Computed values

With LDA, we obtain for chalcopyrite AgAlTe2 a hole mass (harmonic mean over directions) of 0.218 m_e.
With PBE, we obtain for PdBrCl (P2/c) (2 + 2 superlattice) (remark: doubtful) a hole mass (harmonic mean over directions) of 2.963 m_e.
Experiment gives ZnGeP2 (I-42d) a hole mass of 0.5 m_e (chalcopyrite). With PBE, we obtain for chalcopyrite ZnGeP2 a hole mass (harmonic mean over directions) of 0.177 m_e.
Calculations on PbZrO3 (P4mm, no. 99) with PBE yield a hole mass (harmonic mean over directions) of 0.572 m_e.